[SCAN] body-centered cubic V, at 10 GPa: calculated band gap = 0.0 eV; vs experimental value: V (Im-3m) at ambient pressure: band gap 0 eV (a metal, no gap)
[DFT (PBE)] InGaAl2N4 (Cm), -0.8% biaxial strain in the (001) plane: calculated band gap = 1.8 eV
[DFT (PBEsol)] BaSnHf₂O₆ (P4/mmm): calculated band gap = 3.1 eV
[r2SCAN meta-GGA] Ba₂AlTaO₆ (Fm-3m): calculated band gap = 4.1 eV
[revTPSS] TiV₂NbSi₈ (Pmm2): calculated band gap = 0.0 eV
[HSE06@PBE] Al₂SeS, atomically thin sheet: calculated band gap = 2.8 eV
[HSEsol] SnGeO2 (Cm): calculated band gap = 2.3 eV
[DFT (PBEsol)] Ga₇AlAs₈ (P3m1): calculated band gap = 0.5 eV
[r2SCAN meta-GGA] B27 FeB, -1.6% biaxial strain in the (001) plane: calculated band gap = 0.0 eV; vs experimental value: unstrained FeB (Pnma): band gap 0 eV (a metal, no gap)
[DFT-LDA] PdNi₇ (P2/m), +3% biaxial strain in the (001) plane, other dimensions held: calculated band gap = 0.0 eV
[DFT (PBE)] HfWTi₂Si₄ (Pm), +0.8% uniaxial strain along [100]: calculated band gap = 0.0 eV
[DFT (PBE)] Al₄PSb₂As (Pmm2): calculated band gap = 0.7 eV